K in an interstitial position (Kᵢ) in Y₂O₃ (R3̄c, #167) was studied in r²SCAN, against HSE06's band edges, where its donor transition level below the conduction band minimum equals 0.68 eV and its depth of the defect's deepest level from the nearer band edge equals 0.68 eV.
Ca₂RuNbO₆ (P2₁/c, #14) was studied in r²SCAN, where its maximum atomic magnetic moment μ_max equals 0.63 μB, its saturation magnetization equals 0.10 T and its lowest energy among non-FM spin configurations, referenced to FM equals 13 meV per magnetic atom.
The (100) surface plane of Ta₂NbW₅Os (C2/m, #12) was studied in r²SCAN, where its electron work function equals 3.68 eV.
normal spinel MgGa₂O₄ was studied in r²SCAN+U, scaled to measurement, where its Eem(Mn²⁺) from r²SCAN+U equals 2.46 eV.
The (101) surface plane of V₃₂N₃ (P2/m, #10) was studied in r²SCAN, where its E_surf equals 2.85 J/m^2.
Within r²SCAN, Ruddlesden-Popper SrLa2Al2O7 (I4/mmm) is found to have a bulk modulus B of 177 GPa. When SrLa2Al2O7 (I4/mmm) is measured, the bulk modulus is 137 GPa.
Within r²SCAN, the (012) surface plane of Pt₂Al (Pnma, #62) is found to have an E_surf of 1.78 J/m^2.
half-Heusler HfRhSb was studied in r²SCAN, where its magnetic moment equals 0.00 μB per atom.
Within r²SCAN+rVV10, Cs₆Tl₂YTe₄F₂₃ (P2/m, #10) is found to have a volume per atom of 22.3 Å³/atom.
Within r²SCAN+rVV10, LiBi₃O₃SIF (P2₁/m, #11) is found to have a formation energy of -1.48 eV atom⁻¹.
Ag₁₅ZnTiP₁₅N₃₂ (I4̄, #82) was studied in r²SCANh, where its density equals 6.21 g cm⁻³ and its energy relative to the most stable decomposition products equals 132 meV/atom.
Within an optimally tuned hybrid (PBE-based, with a spin-orbit correction), CdBe4Te5 (Cmc21) is found to have a theoretical energy difference ΔEg between the smallest direct and fundamental band gaps using the optimally tuned (OT) hybrid of 0.32 eV.